Calculated properties

## ScPt6Sb [P4/mmm, #123]
DFT (r2SCAN) results
permittivity at 633 nm (ε1): 16
permittivity at 633 nm (ε2): 30

## LaZn2Al6 [P4/mmm, #123]
DFT (r2SCAN) results
permittivity at 633 nm (ε1): -19
permittivity at 633 nm (ε2): 43

## MnSbO4 [I41md]
r2SCAN+U results
permittivity at 633 nm (ε1): 4.5
permittivity at 633 nm (ε2): 1.4

## VMo5 [Cmmm, #65]
DFT (r2SCAN) results
permittivity at 633 nm (ε1): -1.2
permittivity at 633 nm (ε2): 29

## Bi2SbSe4 [C2/m]
r2SCAN+rVV10 results
permittivity at 633 nm (ε1): 16
permittivity at 633 nm (ε2): 16

## LaMg5Sb4 [P-3m1, #164]
r2SCAN+rVV10 results
permittivity at 633 nm (ε1): 13
permittivity at 633 nm (ε2): 3.5

## ordered SrRuGe0.5Si0.5 [P4mm, #99]
DFT (r2SCAN) results
permittivity at 633 nm (ε1): 3.1
permittivity at 633 nm (ε2): 11

## NbMnSi [P4/nmm]
DFT (r2SCAN) results
permittivity at 633 nm (ε1): 3.3
permittivity at 633 nm (ε2): 23

## Sr2Cu4AuSb3 [P-4m2, #115]
DFT (r2SCAN) results
permittivity at 633 nm (ε1): 0.58
permittivity at 633 nm (ε2): 16

## V2S [P4/nmm, #129]
r2SCAN+rVV10 results
permittivity at 633 nm (ε1): 3.0
permittivity at 633 nm (ε2): 19

## SrLaPt2P2 [P6_3/mmc, #194]
DFT (r2SCAN) results
permittivity at 633 nm (ε1): 2.2
permittivity at 633 nm (ε2): 7.4

## Ba2Sn2Sb2P [C2/m, #12]
r2SCAN+rVV10 results
permittivity at 633 nm (ε1): 9.5
permittivity at 633 nm (ε2): 13